## cotunnite (PbCl2) (space group Pnma), +2.25% (010) biaxial strain, out-of-plane dimension fixed
LDA results
remark: doubtful
harmonic average of the effective mass of holes over crystal directions: 3.148 m0

## Cr2AlSbSe6 (space group R3)
PBEsol results
harmonic average of the effective mass of holes over crystal directions: 1.532 m0
largest local spin magnetic moment μ_spin: 2.901 μB

## Sc2Ge2Se5 (space group P-3m1)
rev-vdW-DF2 results
harmonic average of the effective mass of holes over crystal directions: 0.675 m0

## SnGeO4 (space group Pnc2)
r2SCAN results
remark: doubtful
harmonic average of the effective mass of holes over crystal directions: 2.118 m0

## CeOTe (space group F-43m)
AM05 results
harmonic average of the effective mass of holes over crystal directions: 1.196 m0

## alpha-quartz SiO2 (space group P3121), biaxially strained by +0.75% in the (0001) plane
PBE+D4 results
remark: doubtful
harmonic average of the effective mass of holes over crystal directions: 3.485 m0

## YInGa2O6 (space group P-3m1), biaxially strained by -1.5% in the (0001) plane
LDA results
harmonic average of the effective mass of holes over crystal directions: 1.891 m0

## Sn3GeSi2N8 (space group Pm), biaxially strained by +0.5% in the (100) plane
PBE results
remark: doubtful
harmonic average of the effective mass of holes over crystal directions: 2.010 m0

## Ba2SrSn3O9 (space group P-3m1), with the lattice vectors of Ba2SrTi3O9
PBE results
remark: doubtful
harmonic average of the effective mass of holes over crystal directions: 0.947 m0

## Ga2AlN3 (space group P63mc)
LDA results
harmonic average of the effective mass of holes over crystal directions: 0.562 m0

## In3AlN4 (space group Pm), ε_[100] = -2%, uniaxial
LDA results
harmonic average of the effective mass of holes over crystal directions: 0.215 m0

## Al2PAs (space group P3m1), +3.6% shear strain between [1-100] and [0001]
PBE results
harmonic average of the effective mass of holes over crystal directions: 0.334 m0

## MgZnNBr (space group R3m), under 1 GPa
r2SCAN+rVV10 results
harmonic average of the effective mass of holes over crystal directions: 0.674 m0

## cubic ZrO2, under 7.5 GPa
PBE results
harmonic average of the effective mass of holes over crystal directions: 0.707 m0

## BaCaHf2O6 (space group P4/mmm), with the lattice vectors of BaSrHf2O6
PBEsol results
remark: doubtful
harmonic average of the effective mass of holes over crystal directions: 1.241 m0

## MgLaLuS4 (space group I4mm)
r2SCAN+rVV10 results
harmonic average of the effective mass of holes over crystal directions: 0.763 m0

## Mg2CdZn5O8 (space group Cm), biaxially strained by +1% in the (001) plane
r2SCAN results
harmonic average of the effective mass of holes over crystal directions: 0.865 m0
strain energy: 1.201 meV/atom
average in-plane normal stress (+ tensile, − compressive): 1.603 GPa

## YAlS3 (space group R-3c)
PBEsol results
harmonic average of the effective mass of holes over crystal directions: 0.439 m0

## InAlN2 (space group R3m), on the lattice of InGaN2
PBEsol results
harmonic average of the effective mass of holes over crystal directions: 0.294 m0

## Mg3Cd3SeTe5 (space group P3m1), shear strain of +3% between the [11-20] and [1-100] directions
PBE results
harmonic average of the effective mass of holes over crystal directions: 0.316 m0
strain energy: 1.213 meV/atom
shear stress σs: 0.378 GPa

## Pb7Bi4Se13 (space group C2/m), ε_[100] = +1%, uniaxial
LDA results
harmonic average of the effective mass of holes over crystal directions: 1.783 m0
strain energy: 0.389 meV/atom
σ_uniaxial (tensile > 0): 0.457 GPa

## SnGe3Si2N8 (space group Pm)
r2SCAN+rVV10 results
remark: doubtful
harmonic average of the effective mass of holes over crystal directions: 1.817 m0

## SnGe2SeTe2 (space group P3m1)
LDA results
harmonic average of the effective mass of holes over crystal directions: 0.107 m0

## Hf2SnGeO8 (space group Cmmm), +1.5% biaxial strain in the (010) plane, other dimensions held
r2SCAN results
harmonic average of the effective mass of holes over crystal directions: 1.763 m0

## PbBi2SnO6 (space group R32), under 6 GPa
PBE results
harmonic average of the effective mass of holes over crystal directions: 0.363 m0

## K4SnS4 (space group P-43m), -0.75% biaxial strain in the (001) plane
RPBE results
remark: doubtful
harmonic average of the effective mass of holes over crystal directions: 5.996 m0

## TaVO5 (space group P21/m), shear strain of +2.25% between the [010] and [001] directions
PBE results
harmonic average of the effective mass of holes over crystal directions: 2.916 m0
strain energy: 0.397 meV/atom
shear stress σs: 0.504 GPa

## ScSi2NbO8 (space group I-4m2)
TASK results
harmonic average of the effective mass of holes over crystal directions: 2.647 m0

## GaAlO3 (space group R3c), biaxially strained by +1.6% in the (0001) plane
WC results
harmonic average of the effective mass of holes over crystal directions: 1.809 m0
strain energy: 7.088 meV/atom
average in-plane normal stress (+ tensile, − compressive): 7.874 GPa

## InScZnO4 (space group R3m), under 4 GPa
LDA results
harmonic average of the effective mass of holes over crystal directions: 1.842 m0

## La3Ti2N3O4 (space group I-4m2), ε_[001] = -0.5%, uniaxial
PBE results
harmonic average of the effective mass of holes over crystal directions: 0.566 m0

## InGaO3 (space group Pnma)
PBEsol results
remark: doubtful: two programs disagree under PBEsol
harmonic average of the effective mass of holes over crystal directions: 2.913 m0